With r2SCAN meta-GGA, we obtain for a gold-on-palladium substitution (site 1 of 3) in monoclinic Ca$_{6}$Pd$_{5}$ in C2/m, #12 (1 in 15) a lattice parameter a of 8.614 Å, a length of lattice vector b of 14.90 Å, a unit cell dimension c of 4.967 Å, a mean dopant–neighbour distance over the 8 closest atoms of 3.079 Å and a change in average atomic volume of 0.569 %.
Calculations on monoclinic Ru$_{4}$Ni$_{3}$ in C2/m, #12 with DFT (PBEsol) yield a computed energy gap of 0.00 eV.